DFT results

DFT-r2SCAN run on ZrN (P63/mmc), no spin finished: formation energy = -1.77 eV/atom; vs experimental value: ZrN (Fm-3m): formation enthalpy = -87 kcal/mol (298 K)